Task: estimate the DFT-r2SCAN result for SnVSe2 (P-6m2, #187).
Answer: permittivity at 633 nm (ε1) 5.6 and permittivity at 633 nm (ε2) 12

Task: estimate the DFT-r2SCAN result for TaRuAu (I4mm, #107).
Answer: permittivity at 633 nm (ε1) 32 and permittivity at 633 nm (ε2) 22

Q: What does DFT-r2SCAN give for Ca2LaAg3 (P4/mmm, #123)?
A: The permittivity at 633 nm (ε1) is -5.0 and the permittivity at 633 nm (ε2) is 8.2.

Task: estimate the DFT-r2SCAN result for La2NiSn2 (C2/m, #12).
Answer: permittivity at 633 nm (ε1) 4.5 and permittivity at 633 nm (ε2) 15